Simulation summary

Within GGA-PBE, a (110) surface slab of InAs (indium arsenide) (roughly 9 Å in thickness, outermost As sites occupied by P) is found to have a calculated direct gap E_g,dir of 1.004 eV.